First-principles data

Calculations on VFe₄Au in #216 with r²SCAN+SOC yield a net spin magnetization of 1.14 T. With r2SCAN, we obtain for Li₂Pt₂Zn₃Al in #115 a mean Bader atomic volume of lithium of 3.2 Å³, a mean Bader atomic volume of platinum of 27.1 Å³, a mean Bader atomic volume of zinc of 13.9 Å³ and a mean Bader atomic volume of aluminum of 7.8 Å³.